Calculations on the reaction Ru(PhEt)(chd)(g) + 10 H2(g) → Ru(s) + C6H6(g) + 8 CH4(g) (PhEt: ethylbenzene, chd: 1,3-cyclohexadiene) with RPBE//rev-vdW-DF2 (remark: this method missed its lab check, putting depositions too far uphill) yield an electronic reaction energy of -9.87 eV, a reaction free energy with each gas at 1 bar (200 °C) of -8.01 eV, a reaction free energy with each gas at 1 bar (300 °C) of -7.90 eV and a reaction free energy with each gas at 1 bar (400 °C) of -7.76 eV.
Calculations on the bcc W(110) / one sheet of 2H-TaS2 / bcc W(110) junction (listed from the bottom up, matched at 11:8:11 surface cells, strained by up to 2%, each crystal's close-packed rows turned from the last one's by 11° then 11°, taking the sheet's zigzag rows) with r2SCAN+rVV10 (remark: an idealized interface) yield an interlayer spacing (between the 2H-TaS2 and the upper W) of 2.29 Å, a shortest S-W distance (between the 2H-TaS2 and the upper W) of 2.42 Å and a shortest Ta-W distance (between the 2H-TaS2 and the upper W) of 3.72 Å.
With LC-ωPBE-D3(BJ)/SMD//B3LYP-D4, we obtain for the aqueous cleavage of the Si-N bond of Si(OH)-NH at a corner of the cage Si4(NH)6, whose other corners bear H (a cluster model of silicon nitride) by water (microsolvated by 3 additional waters, in pure water, direct adduct-free channel) (remark: this method missed its lab check; ωB97M-V's Si-N barriers are far below those from measured etch rates) a Gibbs energy barrier at 25 °C (largest rise from the reactants or any minimum reached first) of 55.2 kJ/mol and a log10 of the Eyring rate per bond in s⁻¹ (25 °C, in pure water) of 3.1.
Calculations on a tin atom occupying a silicon lattice site in sinoite (Si$_{2}$N$_{2}$O) (charge -1, spin 1/2, about C1 symmetry, nucleus: N with 2 Si at 1.68 to 1.69 Å and 1 Sn at 2.11 Å, 2.11 Å from the atom with the most spin) with HSE06 (remark: this charge is never the stable one) yield an isotropic ¹⁴N hyperfine coupling a of 7.03 MHz, an axial ¹⁴N hyperfine coupling b (A∥ = a + 2b) of 0.67 MHz, a quadrupole coupling eQVzz/h of ¹⁴N of -2.20 MHz, a field-gradient asymmetry η of 0.14, a net spin on the atom (in its Voronoi cell) of 0.013 electrons and a net s spin on the atom (in its PAW sphere) of 0.002 electrons.
Calculations on decomposition of surface-bound CH$_{2}$C(CH)C(CH$_{2}$)CH$_{2}$ to CH$_{2}$C(CH$_{2}$)C(CH)CH* and H* on Ru/Si-terminated CsCl-type RuSi (110) with harmonic transition-state theory on r2SCAN+rVV10//rev-vdW-DF2 (remark: the same calculation in rev-vdW-DF2 missed its lab check on barriers; the surface itself rearranges) yield a log10 of the backward rate constant in s⁻¹ (300 °C, per site at unit coverages) of 7.4.
Calculations on Te on Si's site next to a vacancy of Si in diamond cubic Si in Fd-3m (net spin 2 μB at charge 0 and 1 μB at charge -1) with HSE06 (remark: the spin is unsure; such barriers missed their lab check, and real ones can be far lower) yield a Marcus capture barrier (electron capture at charge 0) of 0.00 eV and a Marcus capture barrier (hole capture at charge -1) of 0.78 eV.
With rev-vdW-DF2//r2SCAN+rVV10, we obtain for the etch reaction YF3(s) + 3 C2H6(g) → Y(C2H5)3(g) + 3 HF(g) of YF$_{3}$ (bulk) in Pnma (remark: only r2SCAN+rVV10 has a lab check's verdict) an overall reaction energy per atom removed of 12.16 eV.
Calculations on a T-phase (P42/nmc) Hf$_{0.5}$Zr$_{0.5}$O$_{2}$ (100) film with 8 layers of metal ions and vacuum on both sides (indexed using lattice parameters 3.6, 3.6 and 5.2 Å, alternating planes of hafnium and zirconium, uptake of 4 H$_{2}$O per 37 Å² cell on each face) with r2SCAN+rVV10 (remark: the same calculation in HSE06 missed its lab check; some molecules are loosely bound and turn easily; sensitive to the arrangement of H; the k-mesh can miss a band edge) yield an ionisation energy (from the bulk band edge, mean of both faces) of 7.37 eV.
Calculations on monoclinic Ga2 O3 in C2/m, monoclinic (isostructural with β-Ga2O3, b < c < a setting, β = 104°, [010] compressive loading, remaining stresses relaxed to zero) with r2SCAN yield a transverse strain (perpendicular to the load and to [100], at 0.8% compressive strain) of 0.0 %, a transverse strain (perpendicular to the load and to [100], at 2% compressive strain) of 0.1 %, a transverse strain (perpendicular to the load and to [100], at 4% compressive strain) of 0.2 %, a transverse strain (perpendicular to the load and to [100], at 6% compressive strain) of 0.3 %, a transverse strain (perpendicular to the load and to [100], at 8% compressive strain) of 0.4 % and a transverse strain (perpendicular to the load and to [100], at 10% compressive strain) of 0.5 %.
Calculations on the dissociation step C2(a) → 2 C(a) on RuAl(100) with an outermost Al layer with r2SCAN+rVV10//rev-vdW-DF2 (remark: the same calculation in rev-vdW-DF2 missed its lab check) yield an activation barrier from the adsorbed reactant of 2.62 eV.
Calculations on fcc Ir(100) with 14.4 O atoms per nm², deposited at random and annealed (mean of 2 samples, 118 Å² surface cell) with LAK + Boltzmann transport (remark: the same calculation in r2SCAN missed its lab check) yield a diffuseness 1 - p of electron scattering (share of drift momentum lost, 0 if specular) of 0.766 and an added resistivity times thickness per surface of a thick film of 5.75 μΩ cm nm.
With r2SCAN, we obtain for an O atom (bonded to 2 In, 1 Ga and 1 Zn; 3.24 Å from the defect) at interstitial H (charge +1; as a hydroxyl; nearest metals Zn at 2.6 Å, In at 2.6 Å, In at 2.6 Å, Zn at 3.0 Å and Ga at 3.0 Å) in amorphous In-Ga-Zn oxide (In:Ga:Zn = 2:1:1) (remark: such values missed their lab check; a learned potential made the glass) a quadrupole coupling C_Q of ¹⁷O of -3.84 MHz and a field-gradient asymmetry η of 0.35.
Calculations on the etch step (*O)2SiF(OH) + HF(g) + NH3(g) → (*O)2SiF2 + H2O(g) + NH3(g) (HF replacing OH, with NH3 as the proton's relay) on hydroxylated α-quartz SiO$_{2}$(0001) (9.7 geminal silanols/nm²) (periodic slab with a lateral area of 1.44 nm²) with HSE06-D3(BJ)//r2SCAN+rVV10 with a ωB97M-V cluster correction (remark: r2SCAN+rVV10 missed its lab check on barriers; a higher saddle may lie on the way; the saddle covers only a later part of the step; the saddle covers only part of the step; the saddle may be that of another motion) yield a reverse barrier (from an intermediate) of 0.36 eV.
With HSE06, we obtain for cubic Ba1 Bi3 in Pm$\bar{3}$m, cubic (geometry optimized at the r²SCAN level) (remark: without dispersion, so weakly bound layers or chains may lie too far apart; the lattice has imaginary phonons at 295 K in one or more functionals) a ballistic conductance per area (across the (001) plane) of 0.549 ×10¹⁵ S/m², a ballistic conductance per area (across the (110) plane) of 0.543 ×10¹⁵ S/m² and a ballistic conductance per area (across the (111) plane) of 0.556 ×10¹⁵ S/m².
With r2SCAN ΔSCF on r2SCAN+rVV10 geometries, we obtain for an O atom (bonded to Mo, and to Mg of the surface; O-Mo 1.72 Å, O-surface Mg 2.13 Å) of intact adsorbed MoO2Cl2 on bare MgO(100) (coverage 0.71 per nm²) (remark: its lab check passed, but had no case like this; a bond of the surface opens) an initial-state part of the O 1s shift (relative to the substrate's own line) of 2.45 eV.
With PBE0-D3(BJ)//ωB97X-D3(BJ), we obtain for the gas-phase electron-impact dissociative ionization VF + e⁻ → V⁺ + F + 2e⁻ (remark: not checked against measurements) a thermochemical threshold energy at 0 K of 12.29 eV.
Calculations on LaAlSi2 in P-3m1 (r2SCAN structure) with PBEsol yield a mean Fermi velocity of 6.39 ×10⁵ m/s.
Calculations on an O_3≡Si• defect near the SiO$_{2}$/Si(001) interface (model 3) (3.6 Å into the amorphous SiO2 from interface 2, total charge 0, reaction: Si-H + H′2 → Si-H′ + HH′) with HSE06 (remark: one path at one site in one model; this method missed its lab check) yield an energy of the initial state relative to the neutral passivated site alone and H2 in the gas of 0.37 eV, an energy of the transition state relative to the neutral passivated site alone and H2 in the gas of 2.72 eV and an energy of the final state relative to the neutral passivated site alone and H2 in the gas of 0.02 eV.
With rev-vdW-DF2, we obtain for SiI* dissociation to I* + Si* over Si-terminated Mo$_{3}$Si(110) (remark: not checked against measurements) a reaction energy (each species adsorbed separately) of -0.41 eV.
With a collision-limit estimate on PBE0-D3(BJ), we obtain for the gas-phase reaction Fe(C4H6)(CO)3 → Fe(CO)3 + butadiene (C4H6: butadiene) (remark: not checked against measurements) a log10 of an upper bound on the high-pressure rate constant in s⁻¹ (200 °C) of -3.6, a log10 of an upper bound on the high-pressure rate constant in s⁻¹ (300 °C) of 0.8 and a log10 of an upper bound on the high-pressure rate constant in s⁻¹ (400 °C) of 3.8.
With PBEsol + Landauer transport, we obtain for the CoSi$_{2}$/F/CoSi$_{2}$ stack (fluorite (111) leads, both Si-terminated, 3.3 F atoms/nm²) (layers listed bottom to top, parallel close-packed rows, the two electrodes aligned) (remark: the same calculation in r2SCAN missed its lab check on sharp joins of pure metals; an idealized interface; may not be converged) a specific resistance of 1.23 fΩ m², a mean electron reflection probability of 50.7 % and a Landauer conductance per area of 0.4125 ×10¹⁵ S/m².
With r2SCAN+rVV10, we obtain for MeCHO adsorbed on amorphous HfO2 with 6.7 OH per nm² (non-dissociative adsorption, θ = 0.84 nm⁻²) (remark: not checked against measurements; one small patch, and a learned potential made the glass; a bond of the surface opens) an adsorption energy (negative if bound) of -1.23 eV.
Calculations on an O atom (bonded to 2 Ga and 1 Zn at 1.82 to 1.99 Å) in a-InGaZnO$_{4}$ (low density, 4.75 g/cc) (defect-free, melt-quenched sample 3) with r2SCAN (remark: such values missed their lab check; a learned potential made the glass) yield a quadrupole coupling C_Q of ¹⁷O of 4.92 MHz and a field-gradient asymmetry η of 0.33.
Calculations on the electron-attachment-induced cleavage of vapor-phase NH$_{3}$ into neutral NH$_{2}$ and the atomic hydrogen anion with CCSD(T)//ωB97X-D3(BJ) (remark: not checked against measurements) yield a thermochemical threshold energy at 0 K of 3.81 eV.
With ωB97M-V//r2SCAN+rVV10, we obtain for the reaction Hf(MeCp)2Me(OMe) → Hf(MeCp)2(OMe)* + Me* (Hf(MeCp)2Me(OMe) = methoxo(methyl)bis(methylcyclopentadienyl)hafnium) on hydroxylated ZrO$_{2}$($\bar{1}$11) in the monoclinic phase, with 4.5 bridging OH/nm² (lateral cell area: 1.33 nm²) (remark: not checked against measurements) a reaction energy (from the separated reactants to the adsorbed products) of -1.66 eV.
With LAK, we obtain for orthorhombic Cu4 Hf3 Si4 in Immm, orthorhombic (r²SCAN geometry, a < b < c setting) a mean Fermi velocity of 4.97 ×10⁵ m/s.
With rev-vdW-DF2, we obtain for SiI$_{3}$* → SiI$_{2}$* + I* on Cu(111) (remark: this method missed its lab check; the path may rise further; only an estimate, as no saddle converged; further bonds break past the saddle) an activation barrier from the adsorbed reactant of 0.00 eV.
With CCSD(T)//ωB97X-D3(BJ), we obtain for the gas-phase reaction MoO2Br2 + SiH3NHSiH3 → MoO(N(SiH3)2)(OH)Br2 (second reactant: a molecular model of an imide bridge; surface modeled: silicon nitride) (remark: not checked against measurements) a reaction enthalpy at 298 K of 12.9 kJ/mol.
With scalar-relativistic r2SCAN, we obtain for a neutral Fe atom interacting with a neutral Cu atom in vacuum (iron projectile, copper target at rest, energies in the laboratory system, classical scattering by the repulsive branch of the lowest state identified) (remark: not checked against measurements) a nuclear stopping cross section (at 188 eV) of 305 eV Å², a nuclear stopping cross section (at 564 eV) of 563 eV Å², a nuclear stopping cross section (at 1879 eV) of 998 eV Å² and a nuclear stopping cross section (at 5636 eV) of 1590 eV Å².
Calculations on LaAuIn in P-62m (r2SCAN structure) with r2SCAN + spin-orbit coupling + Boltzmann transport with a constant mean free path (remark: the same calculation in r2SCAN missed its lab check; so anisotropic that a polycrystal's value can lie far from the mean) yield an apparent carrier density from the size of the mean Hall coefficient at 295 K of 0.835 ×10²² cm⁻³ and a Hall mobility at 295 K per nm of mean free path of 2.58 cm²/(V s).
With ωB97M-V//ωB97X-D3(BJ), we obtain for gaseous ReO(OH)⁻ (doublet, anion of: hydroxooxorhenium) an electronic energy of the quartet relative to the doublet of 0.46 eV.
Calculations on the reaction MoOCl4 → MoOCl3* + Cl* on clean Mo(110) surface (1.12 nm² slab cell, gas phase at 10 Pa) with transition-state theory on rev-vdW-DF2//r2SCAN+rVV10 (remark: this method missed its lab check on sticking probabilities; a lower, reacted state exists; an upper limit; no saddle was found) yield a log10 of the reaction probability per collision (250 °C) of 0.0.